Computed values

| Compound | Space group | Case | Theory | Remark | Result |
|---|---|---|---|---|---|
| corundum (Al2O3) | - | C incorporated on the Al sublattice (CAl) | r2SCAN with HSE06 band edges | the host's gap may be too narrow; this method missed its lab check | E_CBM - E(−1/0) 2.94 eV |
| unfunctionalized NiAl(110) | - | ordered monolayer of the alcohol C18H38O (R-OH → RO* + ½ H2, R = octadecyl) | rev-vdW-DF2 | not checked against measurements; a small difference, which magnifies errors | differential reaction energy per molecule from 3.46 to 4.33 molecules/nm² (negative = favorable) -2.8 eV |
| gas-phase silylation Rh(hfac)(CO)2 + SiH2Cl2 → Rh(SiHCl2)(CO)2 + Hhfac | - | Hhfac: hexafluoroacetylacetone (enol), hfac: hexafluoroacetylacetonate | ωB97M-V//ωB97X-D3(BJ) | not checked against measurements; an atom bridges the metal and another atom in the product | reaction enthalpy ΔHr (298 K) 92.3 kJ mol⁻¹; Gibbs free energy of reaction at 100 °C and 1 bar 78.1 kJ mol⁻¹; Gibbs free energy of reaction at 200 °C and 1 bar 74.4 kJ mol⁻¹; Gibbs free energy of reaction at 300 °C and 1 bar 70.6 kJ mol⁻¹; Gibbs free energy of reaction at 400 °C and 1 bar 66.9 kJ mol⁻¹ |
| AlCTi2 | P63/mmc | interstitial Cl diffusion | DFT (r2SCAN) | not checked against measurements; a lower path may have been missed | 3D migration energy barrier Em without zero-point correction 5.04 eV; ZPE-corrected migration barrier for 3D diffusion 5.04 eV |